First-principles data

Calculations on the (001) facet of monoclinic Ag5Hg4P8Cl5 (space group C2/m, #12) (half a plane of Ag termination above 2 Cl) with r2SCAN meta-GGA yield a direction-averaged surface stress (tensile positive) of 0.3 N/m.
With r2SCAN meta-GGA, we obtain for the (010) facet of monoclinic Ag3BiCd2O6 (space group C2/m, #12) (Cd termination above AgO2) a direction-averaged surface stress (tensile positive) of 0.4 N/m.